{"compound": "underdense amorphous InGaZnO4 of density 5.24 g/cm³", "system": "O atom (of a hydroxyl; neighbours In at 2.18 Å (which has 3 O), In at 2.38 Å (6 O), In at 2.42 Å (5 O); H at 0.969 Å; 0.97 Å from the defect) at interstitial H (charge -1; as a hydroxyl; nearest metals Ga at 2.6 Å, In at 2.7 Å, In at 2.7 Å, In at 2.9 Å and Zn at 3.0 Å)", "method": "LAK on r2SCAN geometries", "remark": "such values missed their lab check; a learned potential made the glass; metals trap two of the electrons, and in HSE06 such forms are almost never as stable as charge +1; includes a lasting rearrangement of the glass", "nuclear quadrupole coupling constant C_Q of ¹⁷O [MHz]": -6.77, "quadrupolar asymmetry": 0.43}